Computed values

Crystal  System  Functional  Remark  Energy referenced to the polar Pca21 structure [meV per formula unit]
Sr-substituted Pbca ZrO2 (3.12% of cation sites) carrying both compensating (1.56%) and uncompensated (3.12%) vacancies on the O sublattice  stress-free, one quasi-random Zr31SrO61 cell  r²SCAN  not checked against measurements  -8.5
antipolar orthorhombic (Pbca) HfO2 with N on 1.56% of the anion sites and H on 1.56% of the anion sites  stress-free, Hf32O62NH cell  HSE06 on r2SCAN+rVV10 geometries  not checked against measurements  -12.4
t-HfO2:Eu (P42/nmc) with 12.5% Eu on the cation sublattice and 3.12% charge-compensating V_O on the O sublattice  stress-free, one quasi-random Hf28Eu4O62 cell  GGA-PBEsol  the same calculation in r2SCAN+rVV10 missed its lab check; the tetragonal cell is distorted, and is tetragonal only on average  -16.2
scandium- and hydrogen-doped HfO2 in the nonpolar Pbcn o-phase (3.12% of cation sites and 1.56% of anion sites, respectively)  stress-free, one quasi-random Hf31ScO63H cell  GGA-PBEsol  not checked against measurements  70.1
O-deficient, C-doped tetragonal ZrO2 (P42/nmc) with 3.12% C on anion sites and 3.12% compensating vacancies on O sites  stress-free, Zr32C2O60 cell  LDA  the same calculation in r2SCAN+rVV10 missed its lab check  -26.8
tetragonal phase of ZrO2 (space group P42/nmc) with N and H substituted on 1.56% and 1.56% of the anion sites, respectively  stress-free, Zr32O62NH cell  r²SCAN  the same calculation in r2SCAN+rVV10 missed its lab check  29.3
antipolar o-Hf0.5Zr0.5O2 (Pbca) doped with 6.25 cat.% La and with H on 3.12% of the anion sites  stress-free, one quasi-random Hf15Zr15La2O62H2 cell  GGA-PBEsol  not checked against measurements  -7.2
antipolar orthorhombic (Pbca) HfO2 with S on 6.25% of the anion sites  stress-free, Hf32O60S4 cell  HSE06 on r2SCAN+rVV10 geometries  not checked against measurements  -29.5
monoclinic (P21/c) HfO2 with Gd on 12.5% of the cation sites, Si on 6.25% of the cation sites and compensating vacancies on 3.12% of the O sites  stress-free, one quasi-random Hf26Gd4Si2O62 cell  r2SCAN+rVV10  not checked against measurements; the polar phase is strongly distorted  0.6
antipolar o-ZrO2 (Pbca) doped with 6.25 cat.% La and with F on 3.12% of the anion sites  stress-free, one quasi-random Zr30La2O62F2 cell  GGA-PBEsol  not checked against measurements  -5.5
Sr-substituted Pbca HfO2 (3.12% of cation sites) carrying both compensating (1.56%) and uncompensated (3.12%) vacancies on the O sublattice  stress-free, one quasi-random Hf31SrO61 cell  HSE06 on r2SCAN+rVV10 geometries  not checked against measurements  -11.9
antipolar orthorhombic (Pbca) HfO2 with Li on 6.25% of the cation sites and compensating vacancies on 4.69% of the O sites  stress-free, one quasi-random Hf30Li2O61 cell  r2SCAN+rVV10  not checked against measurements  -9.7
(Al, P)-codoped t-HfO2 (P42/nmc) with dopants on 3.12% and 3.12% of cation sites, respectively  stress-free, one quasi-random Hf30AlPO64 cell  r²SCAN  the same calculation in r2SCAN+rVV10 missed its lab check; a more distorted form of the stress-free polar phase is lower; the tetragonal cell is distorted, and is tetragonal only on average  -18.5
tetragonal (P42/nmc) ZrO2 with Al on 12.5% of the cation sites and charge-compensating vacancies on 3.12% of the O sites, the dopants clustered on neighbouring sites  stress-free, Zr28Al4O62 cell  LDA  the same calculation in r2SCAN+rVV10 missed its lab check  -17.3
antipolar orthorhombic Pbca Hf0.75Zr0.25O2 with a calcium cation fraction of 3.12% and a compensating oxygen-vacancy concentration of 1.56% of O sites  stress-free, one quasi-random Hf23Zr8CaO63 cell  r²SCAN  not checked against measurements  -15.4
P21/c Hf0.5Zr0.5O2 with 12.5% of the cations replaced by Cr, charge-balanced by O vacancies at 3.12% site concentration  stress-free, one quasi-random Hf14Zr14Cr4O62 cell  GGA-PBEsol  not checked against measurements  -58.6